Mg3MnSe4 (P2/c) was studied in HSE, where its calculated direct band gap equals 2.72 eV.

Within r²SCAN, Dy3Al2 (P4_2/mnm) (remark: 4f moments left out) is found to have a fractional change in magnetic moment per fractional change in volume of 0.32 and a bulk modulus under hydrostatic loading of 62.8 GPa.

LaNiPtAl (R3m) was studied in r²SCAN (remark: metallic, and in good metals electrons carry most of the heat), where its electronic thermal conductivity LσT at 300 K (Wiedemann–Franz) equals 35 W m-1 K-1, its ratio of bulk to shear moduli (K/G) equals 3.07, its speed of sound (longitudinal) equals 3.98 km s⁻¹, its S-wave velocity VS equals 1.89 km s⁻¹, its average speed of sound equals 2.13 km s⁻¹, its ΘD equals 234 K and its κph,min equals 0.59 W m-1 K-1.

KMoBr6 (C2/c) was studied in r2SCAN+U+rVV10, where its m(Mo) equals 1.27 μB.

K2PaTiTe4 (P2/m) was studied in r2SCAN+rVV10, where its NN Ti–Te separation equals 2.95 Å, its NN Pa–Te separation equals 3.06 Å and its NN K–Te separation equals 3.39 Å.

Pd2NiAl (Fm-3m) was studied in r²SCAN, where its electronic density of states at the Fermi level N(EF) equals 0.58 per eV per atom.

Within r2SCAN+rVV10, Co2PdTa4S12 (C2/m) is found to have an elastic constant C44 of 24.7 GPa, an elastic constant C55 of 4.6 GPa, an elastic constant C66 of 17.3 GPa, an elastic constant C15 of 3.4 GPa, an elastic constant C25 of 0.3 GPa and an elastic constant C35 of -12.2 GPa.

CrIr3 (P6_3/mmc) was studied in r²SCAN, where its EFG Vzz (Cr) equals -0.68 ×10²¹ V/m², its ηQ(Cr) equals 0.00, its Cr quadrupolar coupling constant CQ (absolute value) equals 2.47 MHz and its highest ν_NQR(Cr) equals 1.23 MHz.

V2Se (P4/nmm) was studied in r2SCAN+rVV10, where its elastic shear modulus equals 46.7 GPa, its Young's modulus (Y) equals 116 GPa, its Poisson coefficient equals 0.24, its crystal density equals 6.30 g/cm³, its bulk modulus under hydrostatic loading equals 60.7 GPa and its universal elastic anisotropy (AU) equals 5.3.

Within r2SCAN+rVV10, TlPdH2Cl8 (P-1) is found to have a Tl 6s orbital occupancy per atom of 1.1, a band center ε_6s − E_VBM of occupied Tl states of -6.72 eV, a Tl 6p orbital occupancy per atom of 1.3, a Pd 4d orbital occupancy per atom of 8.4, a band center ε_4d − E_VBM of occupied Pd states of -3.24 eV and a H 1s orbital occupancy per atom of 0.5.

Within r²SCAN, Sc2MgSb2 (P4/mbm) is found to have a mean atomic volume of 23.6 A^3/atom.

Within r²SCAN, LaIrSn (Pnma) is found to have a Sn 5s orbital occupancy per atom of 1.3, an occupied Sn 5s band centre relative to EF of -7.91 eV, a Sn 5p orbital occupancy per atom of 2.6 and an occupied Sn 5p band centre relative to EF of -3.14 eV.